Task: estimate the r2SCAN result for the (011) surface of La2CuGe6 (Amm2).
Answer: surface energy σ 0.8 J/m²